compound	symmetry	system	theory	remark	result
Mn-Pd-Zn compound MnPd3Zn4	P4/mmm	+1% (001) biaxial strain	PBEsol+DMFT	-	maximum long-time d-shell magnetic moment in the paramagnetic phase 3.010 Bohr magnetons; maximum short-time (τ = 0) d-shell moment 3.230 Bohr magnetons
Sr2Rh2Co	Immm	-	PBEsol+DMFT	-	maximum long-time d-shell magnetic moment in the paramagnetic phase 1.446 Bohr magnetons; maximum short-time (τ = 0) d-shell moment 1.789 Bohr magnetons; quasiparticle mass renormalization 3.296
Ir-Ni-Au compound IrNi6Au	P4/mmm	-	PBEsol+DMFT	-	maximum long-time d-shell magnetic moment in the paramagnetic phase 0.345 Bohr magnetons; maximum short-time (τ = 0) d-shell moment 1.055 Bohr magnetons; quasiparticle mass renormalization 1.802
Nb-Pt compound NbPt3	I4/mmm	-1.2% (001) biaxial strain	PBEsol+DMFT	-	maximum long-time d-shell magnetic moment in the paramagnetic phase 0.102 Bohr magnetons; maximum short-time (τ = 0) d-shell moment 1.707 Bohr magnetons; quasiparticle mass renormalization 1.061
Fe2NiB	I-4	+4.5% uniaxial strain along [100]	PBEsol+DMFT	doubtful: the cells may differ in a second way, such as a distortion that only some of them made, so their differences needn't come from the stated change	maximum long-time d-shell magnetic moment in the paramagnetic phase 1.690 Bohr magnetons; maximum short-time (τ = 0) d-shell moment 2.315 Bohr magnetons
Mo-Ag-Co compound Mo2Ag3Co3	Amm2	-3% uniaxial deformation along [010]	PBEsol+DMFT	-	maximum long-time d-shell magnetic moment in the paramagnetic phase 0.323 Bohr magnetons; maximum short-time (τ = 0) d-shell moment 1.868 Bohr magnetons; quasiparticle mass renormalization 1.421
Mn-Fe-Pt-Ni compound MnFePtNi5	Amm2	-	PBEsol+DMFT	-	maximum long-time d-shell magnetic moment in the paramagnetic phase 3.519 Bohr magnetons; maximum short-time (τ = 0) d-shell moment 3.686 Bohr magnetons
Zr-V-Mo-Ir compound Zr4VMo5Ir2	Amm2	+1.2% shear, axes [100] and [001]	PBEsol+DMFT	-	maximum long-time d-shell magnetic moment in the paramagnetic phase 0.211 Bohr magnetons; maximum short-time (τ = 0) d-shell moment 1.871 Bohr magnetons; quasiparticle mass renormalization 1.083
Y2Fe8SiGe	Immm	-	PBEsol+DMFT	-	maximum long-time d-shell magnetic moment in the paramagnetic phase 1.628 Bohr magnetons; maximum short-time (τ = 0) d-shell moment 2.260 Bohr magnetons
Pt4AgPdGe2	Cm	-	PBEsol+DMFT	-	maximum long-time d-shell magnetic moment in the paramagnetic phase 0.027 Bohr magnetons; maximum short-time (τ = 0) d-shell moment 0.743 Bohr magnetons; quasiparticle mass renormalization 1.008
Mn-Rh-Cu compound Mn2Rh5Cu	I4/mmm	P = 12 GPa	PBEsol+DMFT	not the ground state	maximum long-time d-shell magnetic moment in the paramagnetic phase 3.052 Bohr magnetons; maximum short-time (τ = 0) d-shell moment 3.362 Bohr magnetons
Y2Mn3FeSi4 (yttrium manganese iron silicide)	P-4m2	+4.5% shear, axes [001] and [110]	PBEsol+DMFT	-	maximum long-time d-shell magnetic moment in the paramagnetic phase 1.971 Bohr magnetons; maximum short-time (τ = 0) d-shell moment 2.575 Bohr magnetons